With hybrid DFT (HSE06), we obtain for the (001) surface of m-ZrO2 (10.6 Å thick) (remark: doubtful: a label or description may not fit the structure that was computed) an electron affinity of 2.70 eV. In the lab, ZrO2 (phase not stated) shows an electron affinity of 2.5 eV.

Calculations on V_S⁰ in a sheet of S2 Sn1 (supercell of 36 atoms) with HSE06@PBE yield an electron affinity of 4.85 eV.